Task: estimate the r2SCAN result for intermetallic NbVGa₂ in P4/mmm.
Answer: imaginary part of the dielectric constant due to interband transitions at 0.5 eV 51, imaginary part of the dielectric constant due to interband transitions at 0.75 eV 56, imaginary part of the dielectric constant due to interband transitions at 1 eV 50, imaginary part of the dielectric constant due to interband transitions at 1.25 eV 40, imaginary part of the dielectric constant due to interband transitions at 1.5 eV 29 and imaginary part of the dielectric constant due to interband transitions at 2 eV 19

Q: What does r2SCAN give for Rb₂MgSnF₆ (rubidium magnesium tin fluoride) in Fm3̄m?
A: The formation energy from the elements is -3.04 eV atom⁻¹.

Q: What does r2SCAN give for Mn₃Ge₂ (manganese germanide) in R3̄m (remark: metallic, and in good metals electrons carry most of the heat)?
A: The Pugh's ratio B/G is 1.03, the longitudinal wave velocity is 4.93 km s⁻¹, the shear-wave speed cs is 3.21 km s⁻¹, the Debye velocity is 3.51 km s⁻¹, the Debye temperature is 424 K and the κL,min is 1.0 W/(m K).

Q: What does r2SCAN give for intermetallic Co₄NiPt₅ in P4/mmm?
A: The size of the spin moment per cobalt atom with spin-orbit interaction included is 2.19 μB, the size of the spin moment per nickel atom with spin-orbit interaction included is 0.92 μB, the size of the spin moment per platinum atom with spin-orbit interaction included is 0.39 μB and the total spin mag. moment incl. SO coupling is 10.98 μB per formula unit.